Formula & Space group & Case & Theory & Remark & Result & measured \\
\hline
CoNiSi$_4$ & R$\bar{3}$m & (10$\bar{1}$0) biaxial strain, ε = +2% & DFT-PBE & - & average volume per atom 13.3 A^3/atom & - \\
LaPSc & I4/mmm & - & DFT-PBEsol & - & ρ$_{calc}$ 5.268 g/cc; average nearest-neighbor distance ⟨d$_{NN}$⟩ 2.879 Å; lattice parameter a 4.170 Å; lattice parameter c 15.58 Å; P-site bond length averaged over the 9 nearest neighbours 2.962 Å & - \\
Al$_4$CoNi$_3$ & Im$\bar{3}$m & (001) biaxial strain, ε = +0.5% & MEAM (force field) & - & ΔE vs. the undeformed cell -0.196 meV atom⁻¹; average in-plane stress (tensile positive) -0.558 GPa & - \\
Mo$_2$NbP$_4$Ta & Imm2 & - & PET-OMat-S (machine-learned potential) & - & bulk modulus K 197 GPa & - \\
BaO$_6$SrZr$_2$ & Pmm2 & - & DFT-PBEsol & - & average volume per atom 14.4 A^3/atom & - \\
Al2PAs & R3m & -2% biaxial strain in the (0001) plane & DFT-PBE & - & lattice parameter a 3.893 Å; lattice parameter c 39.33 Å; ρ$_{calc}$ 3.085 g/cc; average nearest-neighbor distance ⟨d$_{NN}$⟩ 2.398 Å; smallest first-neighbour distance of phosphorus 2.382 Å; maximum distance from P to its first-shell neighbors 2.385 Å & - \\
ordered Ga$_{0.5}$Al$_{0.5}$N & P3m1 & +2.4% [1$\bar{1}$00] uniaxial strain & DFT-PBE & - & ⟨ε$_⊥$⟩ -0.542 % & - \\
MgScGaO4 & R3m & +1.5% biaxial strain in the (0001) plane & DFT-PBEsol & - & hole effective mass (harmonic mean over directions) 1.419 mₑ; ΔE vs. the undeformed cell 4.282 meV atom⁻¹; average in-plane stress (tensile positive) 4.048 GPa & - \\
PbPt$_3$S$_4$ & Pmmm & - & DFT-PBEsol & - & DOS near E$_F$ (about ±0.2 eV) 0.405 states/eV per atom & - \\
Ti3C2Cr & P63/mmc & - & DFT-PBE & doubtful: it includes the strain energy of another functional's geometry & formation energy from the elements -0.48 eV atom⁻¹ & - \\
Pb2HfSnO6 & Pmm2 & - & DFT-PBEsol & - & lattice parameter a 4.097 Å; b 8.146 Å; lattice parameter c 4.155 Å; ρ$_{calc}$ 9.671 g/cc; average nearest-neighbor distance ⟨d$_{NN}$⟩ 2.131 Å & - \\
C$_2$Hf$_3$N$_4$Nb$_3$ & C2/m & ordering with C2/m symmetry, 50% of pairs unlike & revTPSS & doubtful: it includes the strain energy of another functional's geometry & formation energy from the elements -1.33 eV atom⁻¹ & - \\
MoNbS$_6$V$_2$ & R3 & (0001) biaxial strain, ε = +1.5% & DFT (r2SCAN) & doubtful: it relaxed to a cell whose proportions differ from the given one's by over 8% & average volume per atom 17.6 A^3/atom & - \\
Ba$_2$HfO$_6$Pb & P4/mmm & - & DFT-PBEsol & doubtful: the gap is so narrow that the bands may be crossed or inverted & calculated E$_g$ 0.09 eV & - \\
MnNi$_7$O$_8$ & Fm$\bar{3}$m & - & DFT (r2SCAN) & - & magnetic moment per atom 0.19 μ_B/atom & - \\
MnGeO$_3$ (manganese metagermanate) & R3c & - & DFT-PBE & - & largest single-site spin moment (m$_{max}$) 4.289 Bohr magnetons & MnGeO3 (orthopyroxene (enstatite type), Pbca): ordered moment 4.04 μB (for Mn, 4.2 K, second Mn sublattice, neutron diffraction) \\
AlAs$_2$CoO$_6$ & Pmm2 & - & DFT (LDA) & - & magnetic moment per atom 0.40 μ_B/atom & - \\
InS (indium monosulfide) & - & sheet, uniaxial strain of +3% parallel to the shortest primitive vector & PET-OMAD-S (machine-learned potential) & without LO-TO splitting & top zone-centre optical mode 283 cm^-1 & - \\
CGe$_4$Si$_5$ & R3m & +2% [1$\bar{1}$00] uniaxial strain & rev-vdW-DF2 & - & DOS near E$_F$ (about ±0.2 eV) 0.049 states/eV per atom & - \\
CaFeOS & Pmmm & - & MACE-MPA-0 (machine-learned potential) & - & lowest optical phonon frequency at Γ (imaginary shown as negative) -180.8 cm^-1 & - \\
AlHf$_2$Zr & Pmm2 & (010) biaxial strain, ε = -0.8% & DFT-PBEsol & - & average volume per atom 20.1 A^3/atom & - \\
Mo$_3$N$_4$Zr & P$\bar{3}$m1 & under an applied pressure of 3 GPa & DFT (LDA) & - & calculated E$_g$ 0.00 eV & - \\
Cd₃SSeTe & #156 & - & DFT (r2SCAN) & - & average volume per atom 29.5 A^3/atom & - \\
NiSi$_4$Ti & Amm2 & under an applied pressure of 5 GPa & DFT (r2SCAN) & - & average volume per atom 12.7 A^3/atom & - \\